| crystal | symmetry | system | functional | remark | result |
|---|---|---|---|---|---|
| an intermediate of the gas-phase ligand exchange Ni(CH2CHCH2)Cp + Al(C2H5)3 → Ni(C2H5)Cp + Al(CH2CHCH2)(C2H5)2 | - | singlet, with both the old and the new bonds | r2SCAN-D4//ωB97X-D3(BJ) | not checked against measurements | relative enthalpy ΔH at 298 K (isolated reactants taken as zero) -18.3 kJ/mol |
| amorphous Ga-Zn-O with Ga:Zn = 5:1 | - | Ga atom (bonded to 5 O; to 4 O without the defect; 3.47 Å from the defect) at an O vacancy holding one H (charge -1; as H on metal; the missing O was bonded to 3 Ga; nearest metals Ga at 1.8 Å, Ga at 1.8 Å, Ga at 1.9 Å, Zn at 3.6 Å and Ga at 3.6 Å) | DFT-r2SCAN | such values missed their lab check; a learned potential made the glass; metals trap two of the electrons | C_Q(⁷¹Ga) -8.8 MHz; η$_{Q}$ 0.71 |
| Al(CH$_{3}$)$_{2}$Cl* dissociating to Al(CH$_{3}$)$_{2}$* + Cl* on Al/Ni-terminated NiAl(110) at 1.2 iPr-amd/nm² | - | 1.64 nm² cell, iPr-amd: N,N'-diisopropylacetamidinate | RPBE//rev-vdW-DF2 | the reactant is unbound in this method, so this means little | activation energy from the adsorbed reactant 0.51 eV |
| monoclinic HfO$_{2}$ | P2$_{1}$/c | nearest-neighbor S$_\text{O}$–Sc$_\text{Hf}$ pair, +1 charge state, on the oxygen site with 3 hafnium neighbors between 2.04 and 2.14 Å | DFT-r2SCAN | - | Bader charge on a single O atom at 4.5 Å from the defect centre -1.34 e; Bader charge on a single O atom at 4.8 Å from the defect centre -1.33 e; Bader charge on a single O atom at 4.9 Å from the defect centre -1.34 e; Bader charge on a single Hf atom at 5.4 Å from the defect centre 2.66 e |
| amorphous In-Zn-O with In:Zn = 1:1 | - | O atom (bonded to 1 In and 3 Zn; 2.98 Å from the defect) at an O vacancy (charge +2; the missing O was bonded to 3 In and 1 Zn; nearest metals Zn at 1.8 Å, In at 2.5 Å, In at 2.7 Å, In at 2.7 Å and Zn at 3.0 Å) | LAK on r2SCAN geometries | such values missed their lab check; a learned potential made the glass; includes a lasting rearrangement of the glass | ¹⁷O quadrupole coupling constant (C_Q) -2.75 MHz |
| amorphous In-Ga oxide (In:Ga = 1:1) | - | O atom (bonded to 2 In and 1 Ga; 3.59 Å from the defect) at an O vacancy (charge +2; the missing O was bonded to 4 In; nearest metals In at 2.1 Å, In at 2.2 Å, In at 2.2 Å, In at 2.2 Å and Ga at 3.4 Å) | DFT-r2SCAN | not checked against measurements; a learned potential made the glass; without the cell's charged background, about 0.2 eV higher per unit of positive charge; with the core hole its sign may differ | initial-state ΔBE(O 1s) vs. the O mean in the defect-free film -0.10 eV; initial-state O 1s core-level shift (CLS) from the same atom's binding energy in the pristine structure 0.24 eV |
| h-BN | P6$_{3}$/mmc | nearest-neighbor C$_\text{N}$–v$_\text{N}$ pair, at the measured lattice, charge +1, spin 1/2, about Cs symmetry, nucleus: N with 3 B at 1.41 to 1.47 Å, 2.48 Å from the atom with the most spin | r2SCAN on HSE06 geometries | in a test radical the isotropic part was over 25% off the all-electron value | ¹⁴N isotropic hyperfine coupling constant 2.94 MHz; dipolar hyperfine coupling T of ¹⁴N (A∥ = A$_{iso}$ + 2T) 2.57 MHz |
| β-Ga$_{2}$O$_{3}$ | - | nearest-neighbor C$_\text{O}$–Fe$_\text{Ga}$ pair, charge +3, spin 2, on the Ga site with 6 O at a mean 2.00 Å and the O site with 3 Ga at a mean 1.87 Å, about Cs symmetry, nucleus: Ga with 4 O at 1.79 to 1.92 Å, 2.8 Å from the atom with the most spin, mean of 2 alike | DFT-HSE06 | the isotropic part lacks core polarization | Fermi contact term for ⁶⁹Ga 1.36 MHz; axial hyperfine coupling constant b of ⁶⁹Ga (with A∥ = a + 2b) 0.73 MHz |